In2SeS (#164), freestanding sheet, 2 layers thick by PBE+D3(BJ)-ATM -> valence band maximum below the vacuum level 5.78 eV
zinc-blende AlAs (F-43m) by RPBE -> calculated minimum vertical band gap 2.093 eV; vs experiment: smallest direct gap 3.02 eV (298 K, at zone centre)